Simulation summary

rev-vdW-DF2 run on Ca3Mg2Al intermetallic in P2/m, No. 10 finished: density of states within about 0.4 eV of the Fermi energy = 0.653 states/eV per atom